Simulation summary

| crystal | theory | remark | result |
|---|---|---|---|
| monolayer MoSe2 on Fe(110) | r2SCAN+rVV10 with HSE06 band edges | this method failed a lab check: a barrier's change between two contacts, against spectra | Φ_Bn 0.776 eV; Φ_Bp 1.029 eV |
| CuAlTe2(001)/cubic CdSe(100) stack, lattice match 2 | r2SCAN+rVV10 | not checked against measurements | valence-band offset (CuAlTe2 minus CdSe) 1.25 eV; conduction-band offset (CuAlTe2 minus CdSe) 1.89 eV |
| GaN(10-10)–VPt2 interface | r2SCAN with HSE06 band edges | this method failed its lab check | Φ_Bn 0.82 eV; Φ_Bp 2.34 eV |
| H-terminated diamond(110)–Nb3Pb interface | r²SCAN | - | energy per unit interface area 0.37 J m⁻² |